SrCu$_2$SiS$_4$ (I$\bar{4}$2m), (100) slab, 6.1 Å slab by DFT (PBEsol) -> CBM depth below vacuum 3.43 eV
SnGe$_4$Te$_5$ (Cm), (010) slab, 6.3 Å slab by r²SCAN+rVV10 -> CBM depth below vacuum 4.32 eV
Ge3O4, (010) film, about 12 Å thick, with S for the outermost O by HISS -> CBM depth below vacuum 3.79 eV
SnO (Pca2$_1$), free-standing 2D crystal, 2 monolayers by r²SCAN+rVV10 -> CBM depth below vacuum 2.93 eV [experiment: SnO (P4/nmm): electron affinity 3.8 eV (printed film about 4 nm thick, UPS)]
KIO$_2$F$_2$ (Pca2$_1$), (100) slab, 4.1 Å slab by r²SCAN+D4 -> CBM depth below vacuum 2.60 eV
V$_2$AgO$_6$ (P$\bar{1}$), (100) slab, 6.9 Å slab by HISS (remark: doubtful) -> CBM depth below vacuum 6.03 eV
Sc$_2$Se$_3$ (Fddd), (001) slab, 17.1 Å slab by HSE06 hybrid DFT -> CBM depth below vacuum 4.07 eV
AgZnAsO4 (I-4), (100) surface, 5.0 Å film by HISS+SOC -> CBM depth below vacuum 3.25 eV
Cd$_2$Zn$_3$S$_4$Se (Imm2), (100) slab, 3.9 Å slab by r²SCAN+rVV10 -> CBM depth below vacuum 3.44 eV
Te$_2$As$_2$S (P$\bar{1}$), free-standing 2D crystal, 2 monolayers by r²SCAN+D3(BJ) -> CBM depth below vacuum 4.97 eV
HgZn$_4$STe$_4$ (Imm2), (100) slab, 8.5 Å slab by DFT (PBEsol) -> CBM depth below vacuum 3.77 eV
Cs$_2$PdH$_2$ (Pnnm), (001) slab, 10.8 Å slab by r²SCAN+SOC -> CBM depth below vacuum 0.89 eV
MgZn$_4$Se$_4$Te (Cm), (010) slab, 8.2 Å slab by HISS -> CBM depth below vacuum 3.24 eV
Hg$_3$STe$_2$ (Imm2), (100) slab, 6.7 Å slab by DFT-LDA -> CBM depth below vacuum 4.29 eV
LiInS2 (Pna21), (100) surface, 10.3 Å film by DFT (PBEsol) -> CBM depth below vacuum 4.24 eV
Sc$_2$PBi (P6$_3$/mmc), (11$\bar{2}$0) slab, 3.8 Å slab by HSE06 hybrid DFT -> CBM depth below vacuum 4.44 eV
GaAl$_4$P$_4$As (Imm2), (100) slab, 7.8 Å slab by N12-SX -> CBM depth below vacuum 3.99 eV
Cu$_2$HgSiSeTe$_3$ (Cm), (010) slab, 8.5 Å slab by HSEsol (remark: doubtful: the cells may differ in a second way, such as a distortion that only some of them made, so their differences needn't come from the stated change) -> CBM depth below vacuum 4.17 eV
CuSnSbSe$_3$ (P2$_1$/m), (110) slab, 10.7 Å slab by r2SCAN meta-GGA -> CBM depth below vacuum 3.97 eV
InSbSe3 (P3m1), sheet, 1 layer by r²SCAN+D3(BJ) (remark: doubtful) -> CBM depth below vacuum 4.44 eV
Ag$_2$CrGaF$_8$ (Cmmm), (010) slab, 3.8 Å slab by DFT (PBEsol) -> CBM depth below vacuum 4.64 eV
Ge2Bi2Se5, sheet by SCAN -> CBM depth below vacuum 4.82 eV
GaAl2P2Sb (I-4m2), (100) surface, 4.0 Å film by r2SCAN meta-GGA -> CBM depth below vacuum 3.50 eV
NaLiTe (Pnma), (010) slab, 9.1 Å slab by TASK -> CBM depth below vacuum 0.43 eV
RbAuS$_2$ (P4/mbm), (100) slab, 15.3 Å slab by optB88-vdW -> CBM depth below vacuum 4.57 eV
Hf$_2$SnS$_4$Se$_2$ (Cm), free-standing 2D crystal, 2 monolayers by sX-LDA (remark: doubtful) -> CBM depth below vacuum 5.61 eV
Cd2SeTe (Pmc21), (010) surface, 7.7 Å film by DFT-LDA -> CBM depth below vacuum 4.50 eV
NaYSSe (R3m), (11$\bar{2}$0) slab, 6.0 Å slab by DFT-LDA -> CBM depth below vacuum 3.13 eV
K3H2F (Immm), (100) surface, 7.7 Å film by HISS -> CBM depth below vacuum 0.61 eV
CsHO (Pnma), (110) slab, 9.2 Å slab by r2SCAN meta-GGA -> CBM depth below vacuum 0.46 eV
ScAlO$_3$, (010) slab, about 8 Å thick, orientation given in the ordered crystal's axes, with gallium in place of the outermost scandium by HSE06 hybrid DFT -> CBM depth below vacuum 2.94 eV
VCu$_3$O$_6$ (Cmc2$_1$), (110) slab, 13.2 Å slab by r2SCAN meta-GGA -> CBM depth below vacuum 6.07 eV